Computed values

Q: What does PBEsol ΔSCF on HSE06 geometries give for an N atom (bonded to 1 H at 1.03 Å and 3 Si at 1.83 to 1.90 Å; bonded to the added H; 0.8 Å into the 4H-SiC from the interface) at interstitial H (charge +1; at the interface) in a stack of nitrided 4H-SiC(112̄0)/SiO₂ stack (remark: atoms' shifts narrowly missed their lab check; one small model of the interface)?
A: The N 1s core-electron binding energy (CEBE) from the 4H-SiC VBM, with one-line calibration to experiment is 399.44 eV.

Q: What does PBEsol ΔSCF on r2SCAN+rVV10 geometries give for an N atom (bonded to C and Mo; one of 2 alike) of intact adsorbed Mo(NtBu)2(NMe2)2 on surface-hydroxylated m-HfO₂(1̄11) (2.3 OH_t and 2.3 OH_br per nm²) (0.57 nm⁻² coverage) (remark: its lab check passed, but had no case like this)?
A: The N 1s BE (vs. E_vac of the adsorbate-free surface, one-point calibration to experiment) is 402.26 eV.

Q: What does PBEsol ΔSCF on r2SCAN+rVV10 geometries give for an N atom (bonded to H and 2 C, and to Ga of the surface) of intact adsorbed HNMe2 on pristine GaAs (110) facet (0.74 nm⁻² coverage) (remark: its lab check passed, but had no case like this)?
A: The N 1s BE (vs. E_vac of the adsorbate-free surface, one-point calibration to experiment) is 405.32 eV.

Task: estimate the HSE06 ΔSCF result for an added N atom (bonded to 1 H at 1.02 Å and 2 Si at 1.71 to 1.73 Å; 0.8 Å into the Si from the interface) at a regular Si-Si bond with added NH (charge 0; 0.8 Å into the Si from the interface) in a stack of SiO₂/Si(001) structure after nitridation (remark: atoms' shifts narrowly missed their lab check; one small model of the interface).
Answer: N 1s BE (vs. Si VBM, calibrated to one measured peak) 397.01 eV

Q: What does HSE06 ΔSCF on r2SCAN+rVV10 geometries give for an N atom (in C2H6N; bonded to 2 C, and to In of the surface) of the adsorbed product of the step SiMe3(NMe2) → SiMe3* + NMe2* on pristine InAs (110) facet (0.64 nm⁻² coverage) (remark: its lab check passed, but had no case like this; the product may have lower forms)?
A: The N 1s BE (vs. E_vac of the adsorbate-free surface, one-point calibration to experiment) is 401.50 eV.

Task: estimate the HSE06 ΔSCF on r2SCAN+rVV10 geometries result for an N atom (in C11H24N3Zr; bonded to 2 C and Zr; accepting an H bond from O; one of 2 alike) of reacted ZrCp(NMe2)3 (turned into C11H24N3Zr (with H from the slab, on O)) on amorphous Al2O3 with 7.2 OH per nm² (coverage 0.45 per nm²) (remark: its lab check passed, but had no case like this; one small patch, and a learned potential made the glass; the surface is metastable, as it has a lower form; other products may be lower).
Answer: N 1s BE (vs. E_vac of the adsorbate-free surface, one-point calibration to experiment) 402.97 eV

Task: estimate the r2SCAN ΔSCF on r2SCAN+rVV10 geometries result for an N atom (in C8H25HfN4; bonded to H, 2 C and Hf) of reacted Hf(NMe2)4 (split into C6H18HfN3 (on O) and C2H7N (with H from the slab, with no bond to the surface)) on AlN(10-10), with one OH on each top Al and one H on each top N (coverage 1.08 per nm²) (remark: its lab check passed, but had no case like this; the surface is metastable, as it has a lower form; other products may be lower).
Answer: N 1s BE (vs. E_vac of the adsorbate-free surface, one-point calibration to experiment) 404.19 eV, N 1s CLS relative to the substrate component 2.41 eV, N 1s CLS in the initial-state approximation, relative to the substrate peak 1.28 eV and final-state contribution to the N 1s core-level shift relative to the substrate peak 1.13 eV

Task: estimate the r2SCAN ΔSCF result for an added N atom (bonded to 3 Al at 1.81 to 1.90 Å and 1 Ti at 2.06 Å; 2.1 Å into the amorphous Al2O3 from the electrode's outer plane) at N on O's site (2.1 Å into the amorphous Al2O3 from the electrode's outer plane) in a stack of TiN(001)/a-Al₂O₃/TiN(001) stack (remark: atoms' shifts narrowly missed their lab check; one small model of the interface; the stack has a lower, rebuilt form).
Answer: N 1s core-electron binding energy (CEBE) from the Fermi level, with one-line calibration to experiment 396.38 eV and N 1s XPS chemical shift from the mean line of the electrode interior in the defect-free stack -0.75 eV

Task: estimate the r2SCAN ΔSCF on r2SCAN+rVV10 geometries result for an N atom (bonded to 2 C and Zr) of intact adsorbed Zr(NMe2)4 on beta-Si₃N₄ (0001) (clean surface) (0.67 nm⁻² coverage) (remark: its lab check passed, but had no case like this; the surface is metastable, as it has a lower form; partly dissociated, with a bond stretched by over 18%).
Answer: N 1s BE (vs. E_vac of the adsorbate-free surface, one-point calibration to experiment) 403.41 eV, N 1s CLS relative to the substrate component 0.77 eV, N 1s CLS in the initial-state approximation, relative to the substrate peak 0.73 eV and final-state contribution to the N 1s core-level shift relative to the substrate peak 0.04 eV

Q: What does HSE06 ΔSCF on r2SCAN+rVV10 geometries give for an N atom (in C8H20N2OTa; bonded to C and Ta) of the adsorbed product of the step O-Ta(NtBu)(NEt2)2* + H2O → O-Ta(NtBu)(NEt2)(OH)* + HNEt2 (earlier: Ta(NtBu)(NEt2)3 binds at O-H and loses NEt2 as HNEt2) on non-crystalline InGaZnO₄ carrying 6.9 OH per nm² of surface (0.86 nm⁻² coverage) (remark: its lab check passed, but had no case like this; one small patch, and a learned potential made the glass; the surface is metastable, as it has a lower form; the product may have lower forms)?
A: The N 1s BE (vs. E_vac of the adsorbate-free surface, one-point calibration to experiment) is 400.91 eV.

Q: What does PBEsol ΔSCF on r2SCAN+rVV10 geometries give for a surface N atom (bonded to 2 H and Si, and to Al of the adsorbate; donating an H bond to N; 0.3 Å below the adsorbate-free surface's top heavy atom) beside the adsorbed product of the step N-H* + AlMe2(OiPr) → N-AlMe(OiPr)* + CH4 on α-cristobalite SiO2(101) with 4.9 NH2 per nm² (coverage 0.61 per nm²) (remark: its lab check passed, but had no case like this; one of several forms of this termination; the surface is metastable, as it has a lower form; the product may have lower forms)?
A: The N 1s BE (vs. E_vac of the adsorbate-free surface, one-point calibration to experiment) is 404.33 eV.

Q: What does HSE06 ΔSCF on r2SCAN+rVV10 geometries give for an N atom (bonded to 2 C, and to Zn of the surface) of intact adsorbed pyridine on hydroxylated wurtzite ZnO(0001), with 5.6 bridging OH per nm² (coverage 0.92 per nm²) (remark: the slab has an unscreened polarization field; the slab's own field lowers the top's lines by roughly 0.2 eV against the substrate's; a bond of the surface opens; less sure, as electrons probably drifted into a level that the hole pulls down)?
A: The N 1s BE (vs. E_vac of the adsorbate-free surface, one-point calibration to experiment) is 403.77 eV.

Task: estimate the HSE06 ΔSCF on r2SCAN+rVV10 geometries result for an N atom (in C5H16NSi, which has no bond to the surface; bonded to H, 2 C and Si; donating an H bond to O) of reacted SiMe3(NMe2) (turned into C5H16NSi (with H from the slab, with no bond to the surface)) on non-crystalline Ta₂O₅ carrying 4.7 OH per nm² of surface (0.79 nm⁻² coverage) (remark: its lab check passed, but had no case like this; one small patch, and a learned potential made the glass; the surface is metastable, as it has a lower form; other products may be lower).
Answer: N 1s BE (vs. E_vac of the adsorbate-free surface, one-point calibration to experiment) 405.94 eV

Q: What does r2SCAN ΔSCF on r2SCAN+rVV10 geometries give for a surface N atom (bonded to 3 Ga, and to Si of the adsorbate; 0.1 Å above the adsorbate-free surface's top heavy atom) beside reacted SiH3(NiPr2) (split into C6H16NSi (on Ga and N) and H (on Ga)) on pristine GaN (101̄0) facet (1.01 nm⁻² coverage) (remark: its lab check passed, but had no case like this; other products may be lower)?
A: The N 1s BE (vs. E_vac of the adsorbate-free surface, one-point calibration to experiment) is 402.36 eV, the N 1s CLS relative to the substrate component is 0.57 eV, the N 1s CLS in the initial-state approximation, relative to the substrate peak is 0.20 eV and the final-state contribution to the N 1s core-level shift relative to the substrate peak is 0.37 eV.

Q: What does r2SCAN ΔSCF on r2SCAN+rVV10 geometries give for a surface N atom (bonded to H and 3 Ta, and to Hf of the adsorbate; 0.1 Å above the adsorbate-free surface's top heavy atom; one of 2 alike) beside the adsorbed product of the step N-H* + Hf(NMe2)4 → N-Hf(NMe2)3* + HNMe2 on θ-TaN(0001), with a full layer of NH in the places of the next N (coverage 1.12 per nm²) (remark: its lab check passed, but had no case like this; an idealized termination; the program warned about the relaxation's electronic state; the slab is probably too thin, so it may be 0.4 eV off; the product may have lower forms)?
A: The EB(N 1s) (EF = 0, calibrated to one experimental line) is 396.77 eV, the N 1s CLS relative to the substrate component is -1.13 eV, the N 1s CLS in the initial-state approximation, relative to the substrate peak is -1.38 eV and the final-state contribution to the N 1s core-level shift relative to the substrate peak is 0.25 eV.

Q: What does PBEsol ΔSCF on r2SCAN+rVV10 geometries give for an N atom (in C12H29N3Ta; bonded to 2 C and Ta, and to Zr of the surface) of the adsorbed product of the step O-H* + Ta(NtBu)(NEt2)3 → O-Ta(NtBu)(NEt2)2* + HNEt2 on hydroxylated monoclinic ZrO2(001), with 7.5 bridging OH per nm² (coverage 0.93 per nm²) (remark: its lab check passed, but had no case like this; the product may have lower forms)?
A: The N 1s BE (vs. E_vac of the adsorbate-free surface, one-point calibration to experiment) is 402.68 eV.

Task: estimate the r2SCAN ΔSCF on r2SCAN+rVV10 geometries result for an N atom (in C4H12N2Ti; bonded to 2 C and Ti, and to Ir of the surface) of the adsorbed product of the step Ti(NMe2)3* → Ti(NMe2)2* + NMe2* (earlier: Ti(NMe2)4 dissociates at its bond to NMe2) on Ir(111) (clean surface) (0.98 nm⁻² coverage) (remark: its lab check passed, but had no case like this; the product may have lower forms).
Answer: EB(N 1s) (EF = 0, calibrated to one experimental line) 398.48 eV

Q: What does RPBE ΔSCF on r2SCAN+rVV10 geometries give for an N atom (bonded to 2 H and C, and to Ru of the surface) of intact adsorbed MeNH2 on Ru(0001) surface with a 1/4 ML p(2×2) oxygen adlayer in hcp hollow sites (0.99 nm⁻² coverage) (remark: its lab check passed, but had no case like this)?
A: The EB(N 1s) (EF = 0, calibrated to one experimental line) is 399.80 eV.

Task: estimate the PBEsol ΔSCF on r2SCAN geometries result for an N atom (bonded to 5 Ti at 2.09 to 2.27 Å and 1 La at 2.87 Å; bonded to the added La; in the electrode's outer plane) at La on Hf's site (2.8 Å into the monoclinic HfO2(010) from the electrode's outer plane) in a stack of monoclinic HfO2(010) between TiN(001) electrodes with 3.7 more O per nm² (remark: atoms' shifts narrowly missed their lab check; one small model of the interface).
Answer: N 1s core-electron binding energy (CEBE) from the Fermi level, with one-line calibration to experiment 396.89 eV, N 1s XPS chemical shift from the mean line of the electrode interior in the defect-free stack -0.48 eV, initial-state contribution to the N 1s core-level shift relative to the mean line position inside the electrode without the defect -0.40 eV and final-state (FS) part of the nitrogen 1s photoemission shift from the average line inside the electrode before the defect is introduced -0.08 eV

Task: estimate the PBEsol ΔSCF on r2SCAN+rVV10 geometries result for a surface N atom (bonded to H and 3 Ti, and to In of the adsorbate; 0.1 Å above the adsorbate-free surface's top heavy atom) beside the adsorbed product of the step N-H* + InMe3 → N-InMe2* + CH4 on (111) surface of TiN with a full NH overlayer where the next nitrogen layer would lie (1.08 nm⁻² coverage) (remark: its lab check passed, but had no case like this; an idealized termination; the product may have lower forms).
Answer: EB(N 1s) (EF = 0, calibrated to one experimental line) 397.17 eV and N 1s CLS relative to the substrate component -0.27 eV

Task: estimate the r2SCAN ΔSCF on r2SCAN+rVV10 geometries result for an N atom (in C11H25HfN3; bonded to H, 2 C and Hf; donating an H bond to O) of reacted HfCp(NMe2)3 (turned into C11H25HfN3 (with H2 from the slab, on O)) on hydroxylated β-Ga2O3(010), with 5.8 terminal OH and 5.8 bridging OH per nm² (coverage 0.73 per nm²) (remark: its lab check passed, but had no case like this; other products may be lower).
Answer: N 1s BE (vs. E_vac of the adsorbate-free surface, one-point calibration to experiment) 404.93 eV

Q: What does r2SCAN ΔSCF on r2SCAN+rVV10 geometries give for an N atom (bonded to 2 C and Hf, and to Si of the surface) of intact adsorbed HfCp(NMe2)3 on bare NiSi(010), in the setting Pnma, whose b is the shortest axis (coverage 0.44 per nm²) (remark: its lab check passed, but had no case like this; the thin slab distorts; the surface is metastable, as it has a lower form)?
A: The EB(N 1s) (EF = 0, calibrated to one experimental line) is 399.59 eV.

Q: What does PBEsol ΔSCF on r2SCAN+rVV10 geometries give for an N atom (in C6H18N3Ti; bonded to 2 C and Ti, and to Ta of the surface; one of 2 alike) of the adsorbed product of the step Ti(NMe2)4 → Ti(NMe2)3* + NMe2* on Ta(110) (clean surface) (0.81 nm⁻² coverage) (remark: its lab check passed, but had no case like this; the product may have lower forms)?
A: The EB(N 1s) (EF = 0, calibrated to one experimental line) is 398.73 eV.

Q: What does PBEsol ΔSCF on r2SCAN+rVV10 geometries give for an N atom (in C4H12NSi; bonded to 2 C and Si) of the adsorbed product of the step O-H* + SiH2(NEt2)2 → O-SiH2(NEt2)* + HNEt2 on hydroxylated anatase TiO₂(001) surface (4.7 terminal OH/nm²) (0.78 nm⁻² coverage) (remark: its lab check passed, but had no case like this; the real surface's full reconstruction is left out; the product may have lower forms)?
A: The N 1s BE (vs. E_vac of the adsorbate-free surface, one-point calibration to experiment) is 403.49 eV.